DFT results

Crystal & Space group & Functional & Remark & ΔE_f [eV atom⁻¹] \\
\hline
Ir3Pb & Pm-3m, cubic & r2SCAN & - & 0.45 \\
Sc2CoIrO6 & C2/m, monoclinic & PBE & - & -2.00 \\
BiTaS4 & P-6m2, hexagonal & PBE+D3(BJ) & - & -0.48 \\
WSn2S6 & P-3m1, trigonal & PBE & doubtful: it includes the strain energy of another functional's geometry & -0.31 \\
WMoCo6 & P-6m2, hexagonal & LDA & doubtful: it includes the strain energy of another functional's geometry & -0.18 \\
SrHgO2 & Pnma & r²SCAN+D4 & doubtful: it includes the strain energy of another functional's geometry & -1.76 \\
CdZnSn2O6 & R3 & LDA & - & -1.81 \\
WSiC2 & P3m1, trigonal & PET-OMat-S (machine-learned potential) & - & 0.30 \\
Sn6C5Ge & P3m1, trigonal & PET-OMAD-S (machine-learned potential) & doubtful: it includes the strain energy of another functional's geometry & 0.74 \\
BAlNSb & Pmm2, orthorhombic & PET-MAD-S 1.6 (machine-learned potential) & - & 0.00 \\
Ba2BiTaO6 & Fm-3m & PBE & - & -2.55 \\
BaCuSnO4 & I4mm & WC & doubtful: it includes the strain energy of another functional's geometry & -1.44 \\
Pb3SSe2 & Immm, orthorhombic & TPSS & doubtful: it includes the strain energy of another functional's geometry & -0.57 \\
Sc2InAl2N5 & C2/c, monoclinic & PET-OMat-S (machine-learned potential) & - & -1.12 \\
SnSi3C2Ge2 & P3m1 & PBEsol & - & 0.39 \\
Ba3Gd2Al5Sn & P-6m2, hexagonal & PBE+U & - & -0.23 \\